First-principles data

formula	symmetry	system	functional	remark	result
NiIn3(100) slab	#136	16.9 Å thick film	HSEsol	-	calculated band-gap energy 0.00 eV
NaICl2(10-10) slab	#194	11.4 Å thick film	DFT-r2SCAN	-	E_surf 0.10 J m⁻²
Ca3Mg3In2Ga	#189	-	PET-OMat-S (machine-learned potential)	-	mean atomic volume 26.7 Å3/atom
HgZn2SSe2	#119	-	SevenNet-l3i5 (machine-learned potential)	-	mean atomic volume 24.7 Å3/atom
Pb4SSe2Te	P4/mmm	(110) surface, 15.4 Å film	r²SCAN+rVV10	-	calculated band-gap energy 0.60 eV
Na3LaAs2	#12	-	DFT-PBEsol	-	K0 41 GPa
SrPdAgSi2(100) slab	#119	6.5 Å thick film	DFT (LDA)	doubtful: it includes the strain energy of another functional's geometry	E_surf 1.21 J m⁻²
Cs3AgAuI	#15	-	SevenNet-l3i5 (machine-learned potential)	-	mean atomic volume 56.0 Å3/atom